| crystal | system | functional | remark | energy change on reactive adsorption of the gas-phase molecule (negative if exothermic) [eV] |
|---|---|---|---|---|
| MoO₂Cl₂ on the Si(100)-(2×1):Cl surface, one Cl on every dimer atom | coverage 0.85 per nm², reacted: MoO2Cl3 (with Cl from the surface, on Si) | rev-vdW-DF2//r²SCAN+rVV10 | not checked against measurements; other products may be lower | -0.39 |